Calculations on the band of the N-H stretch of NH bonded to Al and Hf (one mode per cell) at the reacting site after the step N-H* + Hf(NEtMe)4 → N-Hf(NEtMe)3* + HNEtMe on AlN(10-10) fully covered with Al–NH2 and N–H groups (one adsorbate per top-layer Al or N) (slab model with a cell area of 0.9 nm²) with PBEsol (remark: the product may have lower forms) yield a harmonic vibrational frequency of 3295 cm-1.
With PBE0-D3(BJ)//ωB97X-D3(BJ), we obtain for vapor-phase C4H2 splitting into two neutral C2H species (parent molecule: butadiyne) (remark: not checked against measurements) a bond cleavage energy at 0 K of 7.20 eV.
Calculations on substitutional potassium in cubic C (carbon) (No. 227) (defect charge +1, spin magnetic moment 2 μB) with HSE06 (partly with r2SCAN force constants) + T-matrix (remark: not checked against measurements; leaves out scattering by the defect's spin or reorientation; from a small supercell, whose images affect the defect strongly; rough, as it relaxed to another structure than r2SCAN's; that move may be an artifact of one k-point) yield a frequency of resonant phonon scattering of 6.4 THz.
With r2SCAN+rVV10//rev-vdW-DF2, we obtain for a NO overlayer on the Si-terminated (011) face of IrSi (b < a < c axis setting) (periodic surface cell of 1.57 square nanometres) (remark: not checked against measurements; lies above a mixture of thinner and denser layers in rev-vdW-DF2; may be too high, as it was run without spin) an average E_ads at 5.1 adsorbates/nm², negative for exothermic adsorption of -1.73 eV.
Calculations on scission of surface-bound CHNH2 into surface-bound NH2 and CH on Ni(111) with rev-vdW-DF2 (remark: this method missed its lab check) yield a forward barrier Ea,fwd, referenced to the adsorbed reactant of 0.83 eV.
With B2GP-PLYP-D3(BJ)//ωB97X-D3(BJ), we obtain for the gas-phase dissociative ionization e⁻ + acnac → CH3C(O)CHC(CH3)NCH2 + H⁺ + 2 e⁻ (parent molecule: the neutral radical of the 4-methylamino-3-penten-2-onato ligand) (remark: not checked against measurements) a thermochemical threshold at 0 K of 15.35 eV.
Calculations on a surface N atom (bonded to 2 H and 2 Si; donating 2 H bonds to N; 1.4 Å below the adsorbate-free surface's top heavy atom) beside intact adsorbed TiI4 on β-Si3N4(0001) with 6.0 NH2 and 6.0 NH per nm² (coverage 0.67 per nm²) with r2SCAN+rVV10 (remark: a bond of the surface opens) yield a smallest bonded N–H distance of 1.04 Å, a longest N–H bond of 1.05 Å, a smallest bonded N–Si distance of 1.82 Å, a longest N–Si bond of 1.84 Å and a min. donated HB length (H···N) of 1.92 Å.
Calculations on the gas-phase oxygen atom transfer (OAT) reaction of MoO3 with CO forming MoO2 and CO2 with transition-state theory with Eckart tunneling on CCSD(T)//ωB97X-D3(BJ) (remark: the same calculation in ωB97M-V missed its lab check on rates; in ωB97M-V at 300 °C it's limited by the products' separation, so only an upper bound; part of the path wasn't followed, so the barrier may be higher; needs a change of spin, so may be far slower; overstated, as the saddle lies below the reactants; the pair may be trapped as a complex; its basis overbinds saddles with such heavy atoms, so the barrier is probably too low) yield a log10 of the HPL rate coefficient (cm³ molecule⁻¹ s⁻¹) on the singlet PES at 100 °C of -16.5, a log10 of the HPL rate coefficient (cm³ molecule⁻¹ s⁻¹) on the singlet PES at 200 °C of -14.9, a log10 of the HPL rate coefficient (cm³ molecule⁻¹ s⁻¹) on the singlet PES at 300 °C of -13.8 and a log10 of the HPL rate coefficient (cm³ molecule⁻¹ s⁻¹) on the singlet PES at 400 °C of -13.1.
Calculations on the reaction [C4H9O3P]H* + MoCl5 → [C4H9O3P]MoCl4* + HCl at a full inhibitor layer of butylphosphonic acid (bound by BuPO3H2 → PC4H10O3* + H*; 3.8 per nm²) on bare TiSi2 (C54) (001) (1.57 nm² periodic slab, gas held at 10 Pa) with transition-state theory on optB88-vdW//r2SCAN+rVV10 (remark: not checked against measurements; each molecule is taken to wait as the bound ion; from a constrained structure, not a true saddle; the adsorbed precursor is ionized, so this holds only at about one per cell; the constraint may raise the top; the products lie above the transition state; the slab has a lower form; with estimated vibrations) yield an Arrhenius Ea of the reaction from the adsorbed state at 400 °C of 1.36 eV and a log10(k/s⁻¹) from the adsorbed state at 400 °C of 0.5.
With r2SCAN, we obtain for near-interface regular Ga–O bond, a-HfO2 on a-InGa3Zn2O8 (2.2 Å into the amorphous InGa3Zn2O8 from interface 1, total charge 0, reaction: Ga-O + NH3 → Ga-NH2 + H-O) (remark: one path at one site in one model; more than one step, with one saddle converged; the products have a lower arrangement; only H's modes are counted, with one too many at the saddle; not checked against measurements) a ZPE correction to the forward barrier (H) of -0.022 eV, a change in forward barrier height due to zero-point energy, deuterated of -0.016 eV, a zero-point vibrational energy correction to the reverse activation barrier, ordinary hydrogen (¹H) of 0.000 eV, a change in reverse barrier height due to zero-point energy, D case of 0.000 eV, a reaction-energy shift from zero-point motion for ¹H of -0.022 eV and a ΔZPE of reaction for D of -0.016 eV.
Calculations on the gas-phase dissociation LaCl2I → LaClI + Cl with r2SCAN-D4//ωB97X-D3(BJ) (remark: not checked against measurements) yield a bond cleavage energy at 0 K of 5.25 eV.
Calculations on the gas-phase electron–IrH2Cl collision process yielding the IrHCl⁺ fragment ion, a neutral H atom and 2 free electrons with r2SCAN-D4//ωB97X-D3(BJ) (remark: not checked against measurements) yield a thermochemical threshold at 0 K of 12.10 eV.